Computed values

r2SCAN ΔSCF on r2SCAN+rVV10 geometries run on pristine Co(0001), surface Co atom (bonded to 9 Co, and to Al of the adsorbate; level with the adsorbate-free surface's top heavy atom; one of 3 alike) beside reacted AlEt3 (split into C4H10Al (on Co) and C2H5 (on Co)), coverage 1.19 per nm² (remark: its lab check passed, but had no case like this; its calibration, in a metal, may not carry over; other products may be lower; about the mean of a spin-split line) finished: Fermi-referenced Co 2p3/2 XPS binding energy calibrated to a single measured peak = 778.37 eV